Simulation summary

rev-vdW-DF2 gives HCOO adsorbed on CO-precovered Rh(211) with 9.4 CO per nm² (lateral cell area: 1.07 nm²) a shortest O–Rh bond length between adsorbate and surface of 2.09 angstrom, a r(O–C) within the adsorbate of 1.27 angstrom and a r(C–H) within the adsorbate of 1.10 angstrom.